{"compound": "Sc2ZrTaN5", "space_group": "Cmc2_1", "method": "r2SCAN", "energy of formation [eV/atom]": -1.78}
{"compound": "Y2MgO4", "space_group": "Fd-3m", "method": "r2SCAN", "energy of formation [eV/atom]": -3.43}